Task: estimate the HSE06 ΔSCF on r2SCAN+rVV10 geometries result for a surface Zn atom (bonded to 4 O; 1.2 Å below the adsorbate-free surface's top heavy atom; one of 4 alike) beside reacted SiH2Cl2 (split into ClH2Si (on O) and Cl (on Zn)) on hydroxylated wurtzite ZnO(0001) (5.6 bridging OH/nm²) (coverage 0.92 per nm²) (remark: its lab check passed, but had no case like this; the slab has an unscreened polarization field; the slab's own field lowers the top's lines by roughly 0.2 eV against the substrate's; other products may be lower).
Answer: Zn 2p3/2 CLS relative to the substrate component 0.37 eV